At the DFT (r2SCAN) level, a free-standing [110] NW (diameter 0.82 nm) of cubic iridium (Ir) (No. 225) (10 atoms per repeat) (remark: this method missed its lab check on elements' work functions; magnetic here, unlike the bulk, perhaps spuriously) shows an electron work function of 5.23 eV.

At the r2SCAN+rVV10 level, a full inhibitor layer of butylsilane (bound by SiH3(nBu) → SiC4H10* + H2) on clean ruthenium (0001) surface (1.57 nm² cell, 6.3 molecules per nm²) (remark: some protons have moved) shows an E_vac − EF of 3.16 eV.